compound  symmetry  case  functional  Q_Bader(Mn), q = +4 [e]  Q_Bader(Mn), q = +3 [e]  Q_Bader(Mn), q = +2 [e]  Q_Bader(Mn), q = 0 [e]  Q_Bader(Mn), q = -1 [e]  Q_Bader(Mn), q = -2 [e]
monoclinic HfO2  P21/c  interstitial Mn  r2SCAN meta-GGA  1.86  1.66  1.29  0.70  0.43  0.15